Simulation summary

I⁺ fragment ion production via e⁻ + RuI₂(CO)₂ → RuI(CO)₂ + I⁺ + 2e⁻ in the gas phase
functional: B2GP-PLYP-D3(BJ)//ωB97X-D3(BJ)
remark: not checked against measurements; includes a large, rough spin-orbit shift
thermochemical onset at 0 K: 12.53 eV

gas-phase dissociative ionization e⁻ + LaH(vinyl)2 → LaH(vinyl) + C2H3⁺ + 2 e⁻
functional: CCSD(T)//ωB97X-D3(BJ)
remark: not checked against measurements
thermochemical onset at 0 K: 11.99 eV

gas-phase dissociative ionization e⁻ + Ta(OMe)3 → Ta(OMe)2 + OCH3⁺ (rearranged) + 2 e⁻
functional: ωB97M-V//ωB97X-D3(BJ)
remark: not checked against measurements; a ground state's spin is unsure
thermochemical onset at 0 K: 11.87 eV

gas-phase dissociative electron attachment e⁻ + TaCl3(NMe2) → TaCl2(NMe2)⁻ + Cl
functional: ωB97M-V//ωB97X-D3(BJ)
remark: not checked against measurements; a ground state's spin is unsure
thermochemical onset at 0 K: 3.73 eV